Computed values

- ferroelectric orthorhombic hafnium dioxide, strontium-magnesium pair (Sr_{Hf}–Mg_{Hf}): r²SCAN (remark: the host may rearrange around Mg_Hf–Sr_Hf(0); the host may rearrange around Mg_Hf(0)) E_bind for (Mg_{Hf}–Sr_{Hf}) (q = 0) from Mg_{Hf} (q = 0) + Sr_{Hf} (q = 0) (isolated defects minus complex) 1.86 eV
- hexagonal gallium(III) nitride, phosphorus-lithium pair (P_{N}–Li_{Ga}): HSE06 (remark: Li_Ga–P_N can rearrange into a lower defect) E_bind for EF = Ev + Eg/2 (isolated defects minus complex) 0.61 eV, E_bind for n-type limit, EF = Ec (isolated defects minus complex) 0.27 eV, E_bind for neutral defects (isolated defects minus complex) 1.67 eV
- Cu2O (Pn-3m), Cl on O's site next to Zn on Cu's site: r²SCAN (remark: the host may rearrange around Cl_O(-1)) E_bind for (Cl_{O}–Zn_{Cu}) (q = 0) from Cl_{O} (q = -1) + Zn_{Cu} (q = +1) (isolated defects minus complex) 0.85 eV
- monoclinic zirconium oxide (P21/c, monoclinic), lanthanum-carbon pair (La_{Zr}–C_{O}): HSE06 (remark: the host may rearrange around C_O(+4)) E_bind for (C_{O}–La_{Zr}) (q = +3) from C_{O} (q = +4) + La_{Zr} (q = -1) (isolated defects minus complex) 1.38 eV
- cubic yttrium(III) oxide (Ia-3, cubic), silicon-germanium pair (Si_{Y}–Ge_{Y}): HSE06 (remark: the host may rearrange around Ge_Y–Si_Y(+4)) E_bind for (Ge_{Y}–Si_{Y}) (q = +4) from Ge_{Y} (q = +1) + Si_{Y} (q = +2) + h⁺ (isolated defects minus complex) 0.51 eV
- germanium-I, oxygen-hydrogen pair (O_{i}–H_{i}): r²SCAN E_bind for (H_{i}–O_{i}) (q = +1) from H_{i} (q = +1) + O_{i} (q = 0) (isolated defects minus complex) 0.89 eV
- 4H-carborundum, carbon-boron pair (C_{i}–B_{C}): r²SCAN (remark: B_C–C_i(+2) has rearranged away from the named sites) E_bind for (B_{C}–C_{i}) (q = +2) from B_{C} (q = 0) + C_{i} (q = +2) (isolated defects minus complex) 4.05 eV
- zircon-type ZrSiO4, yttrium-lanthanum pair (Y_{Zr}–La_{Zr}): HSE06 (remark: a lower state of La_Zr–Y_Zr(+1) may be missing) E_bind for p-type limit, EF = Ev (isolated defects minus complex) 0.22 eV
- indium gallium zinc oxide (InGaZnO4) (P2/m, monoclinic), vacancy-vacancy pair (V_{O}–V_{Ga}), an ordered alloy: r²SCAN (remark: v_Ga(-2) can rearrange into a lower defect; v_Ga can rearrange into a lower defect) E_bind for (V_{Ga}–V_{O}) (q = 0) from V_{Ga} (q = -2) + V_{O} (q = +2) (isolated defects minus complex) 2.73 eV
- sinoite (disilicon dinitride oxide), vacancy-oxygen pair (V_{Si}–O_{N}): HSE06 (remark: O_N–v_Si can rearrange into a lower defect; the host may rearrange around v_Si(-2); v_Si can rearrange into a lower defect) E_bind for EF = Ev + Eg/2 (isolated defects minus complex) 3.90 eV
- diamond cubic Si (Fd-3m), Zn on Si's site next to interstitial Si: r²SCAN (remark: Zn_Si–Si_i(+2) has rearranged away from the named sites) E_bind for (Zn_{Si}–Si_{i}) (q = +2) from Zn_{Si} (q = 0) + Si_{i} (q = +2) (isolated defects minus complex) 3.23 eV
- wurtzite AlN (P63mc), Sc on Al's site next to a vacancy of Al: PBE0 (remark: Sc_Al–v_Al can rearrange into a lower defect; v_Al can rearrange into a lower defect) E_bind for (Sc_{Al}–V_{Al}) (q = +1) from Sc_{Al} (q = 0) + V_{Al} (q = +1) (isolated defects minus complex) -0.04 eV, E_bind for (Sc_{Al}–V_{Al}) (q = 0) from Sc_{Al} (q = 0) + V_{Al} (q = 0) (isolated defects minus complex) 0.05 eV, E_bind for (Sc_{Al}–V_{Al}) (q = -1) from Sc_{Al} (q = 0) + V_{Al} (q = -1) (isolated defects minus complex) 0.29 eV, E_bind for (Sc_{Al}–V_{Al}) (q = -2) from Sc_{Al} (q = 0) + V_{Al} (q = -2) (isolated defects minus complex) 0.25 eV, E_bind for (Sc_{Al}–V_{Al}) (q = -3) from Sc_{Al} (q = 0) + V_{Al} (q = -3) (isolated defects minus complex) 0.33 eV
- α-aluminium oxide (R-3c, rhombohedral), carbon-carbon pair (C_{O}–C_{O}): r²SCAN (remark: C_O–C_O(-4) may not be converged; a level of C_O–C_O may be missing) E_bind for (C_{O}–C_{O}) (q = -4) from C_{O} (q = -2) + C_{O} (q = -2) (isolated defects minus complex) -0.24 eV
- beta-gallia (C2/m, monoclinic), zinc-tin pair (Zn_{Ga}–Sn_{Ga}): r²SCAN E_bind for (Sn_{Ga}–Zn_{Ga}) (q = +2) from Sn_{Ga} (q = +1) + Zn_{Ga} (q = +1) (isolated defects minus complex) -0.19 eV, E_bind for (Sn_{Ga}–Zn_{Ga}) (q = +1) from Sn_{Ga} (q = +1) + Zn_{Ga} (q = 0) (isolated defects minus complex) 0.09 eV, E_bind for (Sn_{Ga}–Zn_{Ga}) (q = 0) from Sn_{Ga} (q = +1) + Zn_{Ga} (q = -1) (isolated defects minus complex) 0.48 eV
- rutile germanium oxide (P42/mnm, tetragonal), nitrogen-gallium pair (N_{O}–Ga_{Ge}): PBE0 (remark: Ga_Ge–N_O(+4) may not be converged; the host may rearrange around N_O(+4)) E_bind for (Ga_{Ge}–N_{O}) (q = +4) from Ga_{Ge} (q = 0) + N_{O} (q = +4) (isolated defects minus complex) 3.38 eV
- quartz (silicon dioxide) (P3221, trigonal), magnesium-arsenic pair (Mg_{Si}–As_{Si}): HSE06 (remark: the host may rearrange around As_Si–Mg_Si(+2); the host may rearrange around Mg_Si(+1); a lower state of Mg_Si(+1) may be missing) E_bind for (As_{Si}–Mg_{Si}) (q = +2) from As_{Si} (q = +1) + Mg_{Si} (q = +1) (isolated defects minus complex) 0.43 eV